Ta3W2Au4 in I4/mmm was studied in r²SCAN, where its modulus of elasticity in shear equals 63 GPa and its elastic modulus equals 171 GPa.
Mo4CdPbB4 in I-42m was studied in r²SCAN, where its modulus of elasticity in shear equals 93 GPa and its elastic modulus equals 234 GPa.
Within r²SCAN+rVV10, nitronium nitrate (dinitrogen pentoxide) is found to have a modulus of elasticity in shear of 11 GPa and an elastic modulus of 30 GPa.
Within r²SCAN+U, Cu2ZnO4 in I41/amd is found to have a modulus of elasticity in shear of 40 GPa and an elastic modulus of 106 GPa.
langbeinite-type Cs2Mg2Mo3O12 was studied in r²SCAN, where its modulus of elasticity in shear equals 30 GPa and its elastic modulus equals 73 GPa.
Measurements on SrO (Fm-3m) find a shear modulus of 58.7 GPa (300 K, Hill average of single-crystal elastic constants). Measurements on SrO (cubic, Fm-3m) find a Young's modulus of 143 GPa (polycrystal, 293 K). strontium oxide in P-3m1 was studied in r²SCAN, where its modulus of elasticity in shear equals 55 GPa and its elastic modulus equals 137 GPa.
Within r²SCAN, K2CeO3 in C2/m is found to have a modulus of elasticity in shear of 33 GPa and an elastic modulus of 84 GPa.
Within r²SCAN, cubic K2Sn2O3 is found to have a modulus of elasticity in shear of 19 GPa and an elastic modulus of 46 GPa.